Computed values

Compound; System; Method; Result
gaseous TiCl(OH); name: chloro(hydroxo)titanium; ωB97M-V//ωB97X-D3(BJ); "change in the cation's energy on relaxing from the neutral's geometry -0.27 eV; change in the anion's energy on relaxing from the neutral's geometry -0.03 eV"
gaseous Ir(PF3); name: (trifluorophosphine)iridium; ωB97M-V//ωB97X-D3(BJ); change in the cation's energy on relaxing from the neutral's geometry -0.30 eV
gaseous SnH2(OH2); name: aquadihydridotin; ωB97M-V//ωB97X-D3(BJ); "change in the cation's energy on relaxing from the neutral's geometry (the cation is in loosely held pieces) -1.14 eV; change in the anion's energy on relaxing from the neutral's geometry (the anion is in loosely held pieces) -0.96 eV"
gaseous WSF3; name: trifluorosulfidotungsten; ωB97M-V//ωB97X-D3(BJ); change in the cation's energy on relaxing from the neutral's geometry -0.91 eV
gaseous PbMe4; name: tetramethyllead; ωB97M-V//ωB97X-D3(BJ); change in the cation's energy on relaxing from the neutral's geometry -1.07 eV
gaseous SnF4(thf); name: tetrafluoro(tetrahydrofuran)tin; ωB97M-V//ωB97X-D3(BJ); "change in the cation's energy on relaxing from the neutral's geometry (the cation is in loosely held pieces) -1.31 eV; change in the anion's energy on relaxing from the neutral's geometry (the anion is in loosely held pieces) -1.47 eV"
gaseous Si2Me6; name: hexamethyldisilane; ωB97M-V//ωB97X-D3(BJ); change in the cation's energy on relaxing from the neutral's geometry -0.86 eV
gaseous BMe2(NEtMe); name: (ethylmethylamino)dimethylborane; ωB97M-V//ωB97X-D3(BJ); change in the cation's energy on relaxing from the neutral's geometry -0.45 eV